Calculated properties

When a Ga atom (bonded to 4 O; 2.37 Å from the defect) at interstitial H (charge +1; as a hydroxyl; nearest metals Ga at 2.4 Å, Ga at 2.6 Å, Zn at 2.6 Å, Zn at 2.9 Å and Ga at 3.0 Å) in low-density amorphous InGaZnO4 (5.53 g/cm³) is calculated with HSE06 on r2SCAN geometries (remark: such values missed their lab check; a learned potential made the glass), the gallium-71 quadrupolar coupling C_Q is -19.4 MHz.